Relaxed structures from a DFT study of these cases:
- cleavage on the (001) plane of TiAl3 (I4/mmm); D022 structure
- the (001) surface of TiAl3 (I4/mmm); D022 structure, cut between atomic planes 2.14 Å apart, with Al outermost on one side and Ti and Al on the other

They can include metastable forms, forms that only their symmetry keeps from distorting, and reference structures, such as a clean host or a free molecule. Many lattices were held, and may come from another functional. Learned potentials proposed many of the starting structures, and made any amorphous part.

A slab (12 Al and 4 Ti atoms, net moment 1.6 μB), relaxed in r2SCAN with the first 4 atoms held:
16
Lattice="3.821 0 0 0 3.821 0 0 0 27.5" pbc="T T F"
Al 1.91 0 12.67
Al 0 1.911 12.67
Al 0 0 14.809
Ti 1.91 1.911 14.809
Al 0 0 6.343
Ti 1.91 1.911 6.282
Al 1.91 0 8.394
Al 0 1.911 8.394
Ti 0 0 10.537
Al 1.91 1.911 10.541
Al 1.91 0 16.939
Al 0 1.911 16.939
Al 1.91 1.911 18.986
Ti 0 0 19.103
Al 1.91 0 21.085
Al 0 1.911 21.085
